Calculated properties

At the r2SCAN+rVV10 level, CsTlTe (C2/m) shows an avg. Bader vol. (Cs) of 41.8 Å3, an avg. Bader vol. (Tl) of 37.0 Å3 and an avg. Bader vol. (Te) of 53.4 Å3.

At the r2SCAN meta-GGA level, ScCo$_2$NiC (P4/mmm) shows an avg. Bader vol. (Sc) of 10.0 Å3, an avg. Bader vol. (Co) of 12.7 Å3, an avg. Bader vol. (Ni) of 12.8 Å3 and an avg. Bader vol. (C) of 8.9 Å3.

According to r2SCAN+rVV10, C$_4$H$_8$ErNO$_8$ (P2$_1$) has an avg. Bader vol. (N) of 15.8 Å3, an avg. Bader vol. (H) of 4.1 Å3, an avg. Bader vol. (Er) of 12.2 Å3, an avg. Bader vol. (C) of 5.9 Å3 and an avg. Bader vol. (O) of 14.9 Å3.

At the r2SCAN meta-GGA level, SrMg$_4$Ga$_4$ (P4$_2$/nmc) shows an avg. Bader vol. (Sr) of 22.8 Å3, an avg. Bader vol. (Mg) of 7.7 Å3 and an avg. Bader vol. (Ga) of 37.7 Å3.

According to r2SCAN meta-GGA, CrPd$_{14}$Ga (P4/mmm) has an avg. Bader vol. (Cr) of 10.4 Å3, an avg. Bader vol. (Pd) of 15.3 Å3 and an avg. Bader vol. (Ga) of 11.6 Å3.

According to r2SCAN+rVV10, C8H13F2N3O3S (P21) has an avg. Bader vol. (C) of 7.4 Å3, an avg. Bader vol. (H) of 4.1 Å3, an avg. Bader vol. (O) of 15.2 Å3, an avg. Bader vol. (N) of 13.0 Å3, an avg. Bader vol. (S) of 26.3 Å3 and an avg. Bader vol. (F) of 17.1 Å3.

According to r2SCAN meta-GGA, SrLa2Ag2 (P4/mbm) has an avg. Bader vol. (Sr) of 26.9 Å3, an avg. Bader vol. (La) of 29.9 Å3 and an avg. Bader vol. (Ag) of 35.8 Å3.

At the r2SCAN meta-GGA level, BaAg$_2$Al$_3$ (P6/mmm) shows an avg. Bader vol. (Ba) of 25.4 Å3, an avg. Bader vol. (Ag) of 24.1 Å3 and an avg. Bader vol. (Al) of 18.5 Å3.

According to r2SCAN meta-GGA, double perovskite Ca$_2$MgTeO$_6$ has an avg. Bader vol. (Ca) of 11.5 Å3, an avg. Bader vol. (Mg) of 4.6 Å3, an avg. Bader vol. (Te) of 8.2 Å3 and an avg. Bader vol. (O) of 13.5 Å3.

According to r2SCAN meta-GGA, CaPd$_5$P$_2$ (Immm) has an avg. Bader vol. (Ca) of 13.5 Å3, an avg. Bader vol. (Pd) of 17.5 Å3 and an avg. Bader vol. (P) of 15.2 Å3.

According to r2SCAN meta-GGA, Ti$_4$FeCo$_3$ (P4/mmm) has an avg. Bader vol. (Ti) of 9.9 Å3, an avg. Bader vol. (Fe) of 16.7 Å3 and an avg. Bader vol. (Co) of 16.7 Å3.

At the r2SCAN meta-GGA level, Pb$_4$La$_3$BiO$_{14}$ (C2) shows an avg. Bader vol. (Pb) of 14.3 Å3, an avg. Bader vol. (La) of 18.6 Å3, an avg. Bader vol. (Bi) of 18.7 Å3 and an avg. Bader vol. (O) of 14.4 Å3.